First-principles data

Formula; Symmetry; System; Functional; Result; measured
RbTi3N4; R-3m; -; PBEsol; E_form -1.39 eV atom⁻¹; -
columbite CuNb2O6; -; -; r²SCAN; "volumetric mass density 5.64 g/cc; energy relative to competing phases 6 meV/atom; cohesive energy 6.17 eV atom⁻¹"; CuNb2O6 (phase not stated): density = 5.6 g/cm³
Ni3Pt3GeSi2; P-62m; -; r²SCAN; net spin moment 0.00 μB/atom; -
tetragonal Mg3PtSi4P8; P-4, #81; -; r²SCAN; "volumetric mass density 3.24 g/cc; cohesive energy 3.98 eV atom⁻¹"; -
orthorhombic BaSi3O7; Ama2, #40; hydrogen at an interstitial site (H_i); r²SCAN, against HSE06's band edges; "donor level below the CBM 2.19 eV; acceptor CTL w.r.t. VBM 4.46 eV; distance of the deepest charge transition level from the closer band edge 2.19 eV; ΔE_form(H_i, q = +1, EF = E_VBM) for a H2 gas reservoir -2.46 eV"; -
BaZn3S4; P3121; -; r²SCAN+rVV10; E_form -1.31 eV atom⁻¹; -
Tl2GeO3; Cc; -; HSE06; calculated minimum direct band gap 3.31 eV; -
monoclinic K11Zn8InF28; C2/m, #12; -; r²SCAN+rVV10; "self-trapping energy of the hole polaron 1.57 eV; position of the hole polaron level relative to the valence band edge 3.18 eV"; -
trigonal Nb3HC2O; P-3m1, #164; -; r²SCAN; net spin moment 0.00 μB/atom; -
monoclinic Cs2Be17FeHf18Te18; C2, #5; -; r²SCAN+rVV10; E_form -0.65 eV atom⁻¹; -
BiNb5O15; P-1; -; r²SCAN; compression modulus 116 GPa; -
tetragonal Ba2Nb2O5N; I4/mmm, #139; -; r²SCAN; compression modulus 189 GPa; -
tetragonal VAs; I41md, #109; -; r²SCAN+rVV10; E_form -0.56 eV atom⁻¹; -
tetragonal BaMgSn; P4/nmm, #129; -; PBEsol; "volumetric mass density 4.85 g/cc; DOS(EF) 0.12 per eV per atom"; -
triclinic Be4Si4SbAs7; P1, #1; -; HSE06; calculated band gap Eg 1.26 eV; -
anti-K2NiF4-type Sr4P2O; -; -; G₀W₀@r²SCAN (with r²SCAN's spin-orbit coupling added); "calculated spin-orbit-corrected G0W0 minimum direct gap 2.48 eV; calculated ΔEg (direct minus fundamental, SOC-corrected G0W0) 0.06 eV"; -